{"compound": "Tl2IrF6", "space_group": "I4/mmm", "method": "r2SCAN meta-GGA", "electrons per atom (filled shells, Tl 6s)": 1.9, "band centre from the valence band top (filled shells, Tl 6s) [eV]": -3.07, "electrons per atom (filled shells, Tl 6p)": 0.4, "band centre from the valence band top (filled shells, Tl 6p) [eV]": -4.51, "electrons per atom (filled shells, Ir 5d)": 6.5, "band centre from the valence band top (filled shells, Ir 5d) [eV]": -3.30}
{"compound": "GdCuO2 (gadolinium copper oxide)", "space_group": "R-3m", "method": "HSE06 hybrid DFT", "theoretical least direct gap [eV]": 3.99}
{"compound": "Li5TcO6 (lithium technetium oxide)", "space_group": "C2/m", "method": "r2SCAN meta-GGA", "energy above hull [meV/atom]": 0.0, "cohesive energy [eV/atom]": 4.59, "density [g/cm³]": 3.75}
{"compound": "intermetallic La5Ni2Au", "space_group": "I4/mcm", "method": "r2SCAN meta-GGA", "electrons per atom (filled shells, Au 5d)": 9.5, "band centre from the Fermi level (filled shells, Au 5d) [eV]": -4.74}
{"compound": "Sr6TeSe2S3", "space_group": "C2/m", "method": "r2SCAN+rVV10", "hole mass (along b) [m_e]": 0.30, "hole mass (along c) [m_e]": 1.2, "hole mass (normal to the bc plane) [m_e]": 3.8}
{"compound": "CrInTeO6", "space_group": "P-31c", "method": "r2SCAN+U", "field gradient Vzz (In) [×10²¹ V/m²]": -1.10, "field gradient's asymmetry (In)": 0.01, "quadrupole coupling size (In) [MHz]": 20.5, "highest NQR line (In) [MHz]": 3.42, "field gradient Vzz (Cr) [×10²¹ V/m²]": 0.78, "field gradient's asymmetry (Cr)": 0.03}
{"compound": "Fe5Ir3", "space_group": "Cmmm", "method": "r2SCAN meta-GGA", "wavelength (dip in reflectance) [nm]": 490, "reflectance (dip in reflectance) [%]": 51}
{"compound": "ScMnPdPt", "space_group": "F-43m", "method": "r2SCAN meta-GGA", "interband ε2 (0.5 eV)": 87, "interband ε2 (0.75 eV)": 51, "interband ε2 (1 eV)": 17, "interband ε2 (1.25 eV)": 8.5, "interband ε2 (1.5 eV)": 6.3, "interband ε2 (2 eV)": 7.4}
{"compound": "Mn2Ba2PO3F7", "space_group": "P2_1/c", "method": "r2SCAN+U", "bulk modulus [GPa]": 58}
{"compound": "BaAg2GeTeSe3", "space_group": "P1", "method": "r2SCAN+rVV10 shifted to the HSE06 gap", "refractive index at long wavelengths": 2.78, "electronic permittivity": 7.72, "refractive index at 589 nm": 3.12, "birefringence at long wavelengths": 0.224, "birefringence at 589 nm": 0.367, "onset of direct absorption at 1 per μm [eV]": 1.82}
{"compound": "intermetallic ScHf2Zr5", "space_group": "I4/mmm", "method": "r2SCAN meta-GGA", "resistivity times mean free path along worst axis [×10⁻¹⁶ Ω m²]": 8.30}
{"compound": "barium disilicate (BaSi2O5)", "space_group": "Pnma", "method": "r2SCAN meta-GGA", "electron density of states mass [m_e]": 0.48, "effective density of conduction states at 300 K [per cm³]": 8.5e+18, "distance to the next conduction band [eV]": 0.73, "hole mass [m_e]": 4.2, "hole density of states mass [m_e]": 8.1, "effective density of valence states at 300 K [per cm³]": 5.8e+20}
{"compound": "MnInZrSe3 (manganese indium zirconium selenide)", "space_group": "Cmcm", "method": "r2SCAN meta-GGA", "states at the Fermi level per eV per atom of its element (Mn 3d)": 0.38, "states at the Fermi level per eV per atom of its element (In 5s)": 0.021, "states at the Fermi level per eV per atom of its element (In 5p)": 0.13, "states at the Fermi level per eV per atom of its element (Zr 4d)": 1.14, "states at the Fermi level per eV per atom of its element (Se 4p)": 0.067}
{"compound": "intermetallic Y2Pt5Ga4", "space_group": "Fmmm", "method": "r2SCAN meta-GGA", "electrons per atom (filled shells, Ga 4p)": 2.3, "band centre from the Fermi level (filled shells, Ga 4p) [eV]": -4.03}
{"compound": "intermetallic PtCu4Au3", "space_group": "I4/mmm", "method": "r2SCAN meta-GGA", "mean Bader basin volume (Pt) [Å³]": 17.8, "mean Bader basin volume (Cu) [Å³]": 10.7, "mean Bader basin volume (Au) [Å³]": 17.7}
{"compound": "HfSnO4 (hafnium tin oxide)", "space_group": "I4_1md", "method": "r2SCAN meta-GGA", "hole mass (in the ab plane) [m_e]": 1.8, "hole mass (along c) [m_e]": 2.0}
{"compound": "intermetallic Ca3CuAu", "space_group": "C2/m", "method": "r2SCAN meta-GGA", "plasma frequency [eV]": 3.19, "rms Fermi velocity [×10⁵ m/s]": 3.87, "resistivity times mean free path [×10⁻¹⁶ Ω m²]": 21.1, "lowest plasma frequency [eV]": 2.87, "highest plasma frequency [eV]": 3.39, "resistivity times mean free path along best axis [×10⁻¹⁶ Ω m²]": 18.5}
{"compound": "Co5CrO12", "space_group": "P-1", "method": "r2SCAN+U+rVV10", "formation energy [eV per atom]": -0.97}
{"compound": "intermetallic Zn2In2Sn", "space_group": "P4/mbm", "method": "r2SCAN meta-GGA", "mean Bader charge (Zn) [e]": -0.12, "mean Bader charge (In) [e]": 0.19, "mean Bader charge (Sn) [e]": -0.14}
{"compound": "intermetallic TiNbMo6", "space_group": "P4/mmm", "method": "r2SCAN meta-GGA", "elastic constant (C11) [GPa]": 357, "elastic constant (C12) [GPa]": 213, "elastic constant (C13) [GPa]": 149, "elastic constant (C33) [GPa]": 422, "elastic constant (C44) [GPa]": 71.0, "elastic constant (C66) [GPa]": 135}
{"compound": "ordered Sr0.5Ca0.5Mg0.5Zn0.5", "space_group": "F-43m", "method": "r2SCAN meta-GGA", "permittivity at 633 nm (ε1)": -5.9, "permittivity at 633 nm (ε2)": 13}
{"compound": "CaMgF4 (calcium magnesium fluoride)", "space_group": "C2/c", "method": "r2SCAN meta-GGA", "elastic constant (C46) [GPa]": -1.6}
{"compound": "SrPb2Se3 (strontium lead selenide)", "space_group": "Immm", "method": "r2SCAN+rVV10", "hole mass (along b) [m_e]": 0.18, "hole mass (along a) [m_e]": 0.40, "hole mass (along c) [m_e]": 0.51}
{"compound": "La2CuFeO6 (lanthanum copper iron oxide)", "space_group": "C2/m", "method": "r2SCAN+U shifted to the HSE06 gap", "refractive index at long wavelengths": 2.82, "electronic permittivity": 7.97, "refractive index at 589 nm": 4.28, "birefringence at long wavelengths": 0.099, "birefringence at 589 nm": 0.820, "onset of direct absorption at 1 per μm [eV]": 1.90}